First-principles data

Within r²SCAN, Ag diffusing along the Cu(111)/TiN(111) CSL interface (N termination) (lattices matched 4:3 by surface cells, in-plane rotation 30°, TiN lattice strained to fit by -2.4% and -2.4%) (remark: this method missed its lab check; an idealized interface) is found to have a migration energy of the Ag–vacancy pair on Cu sites along [-101] of 0.80 eV and a migration energy of the Ag–vacancy pair on Cu sites along [1-21] of 0.80 eV.
Ag diffusion along the Σ11 (113)[1-10] symmetric tilt grain boundary in fcc Cu was studied in RPBE (remark: the same calculation in r2SCAN missed its lab check), where its migration energy of the Ag–vacancy pair on Cu sites along [1-10] equals 0.56 eV and its migration energy of the Ag–vacancy pair on Cu sites along [33-2] equals 0.91 eV.